Calculated properties

Crystal  Space group  Functional  Remark  Average band velocity magnitude at EF [10⁵ m/s]
Ba2PtCu  R3m, no. 160  PBEsol  doubtful  3.034
AuSnBi  F-43m, no. 216  r2SCAN-L  -  7.306
PtCu3  Pm-3m, no. 221  r²SCAN  -  5.979
TiPtAuCu  I-4m2, no. 119  WC  -  1.561